Calculated properties

Task: estimate the HSE result for GaIn3SbP2As (Cm) (remark: doubtful: it includes the strain energy of another functional's geometry).
Answer: formation energy referenced to the Pm phases of GaIn3P3As and GaIn3Sb3As 32.90 meV atom⁻¹

Q: What does r²SCAN give for Ga2In6Sb5PAs2 (No. 8)?
A: The formation energy referenced to the Pm phases of GaIn3P3As and GaIn3Sb3As is 17.27 meV atom⁻¹.